First-principles data

HISS run on O vacancy in the vicinity of the a-In3GaZn2O8/a-HfO2 interface, at a depth of 1.2 Å in amorphous In3GaZn2O8 from interface 1 (remark: one site in one model; shallow levels aren't counted; the defect moves or rebonds away from this site; a lower structure may be missing) finished: stable charge with the Fermi level at the VBM of amorphous In3GaZn2O8 = 2 e, stable charge with the Fermi level at the CBM of amorphous In3GaZn2O8 = 0.00 e
HSE06 run on Al on In's site near the interface of amorphous Al2O3 on amorphous In3GaZn2O8, 0.1 Å into the amorphous Al2O3 from interface 1 (remark: one site in one model; shallow levels aren't counted) finished: stable charge with the Fermi level at the VBM of amorphous In3GaZn2O8 = 2 e, stable charge with the Fermi level at the CBM of amorphous In3GaZn2O8 = 0.00 e